Calculated properties

| formula | symmetry | system | theory | volume per atom [Å3/atom] |
|---|---|---|---|---|
| ordered Mg$_{0.5}$Zn$_{0.5}$O | No. 141 | +0.5% axial strain in the [100] direction | rigid-ion Morse (force field) | 9 |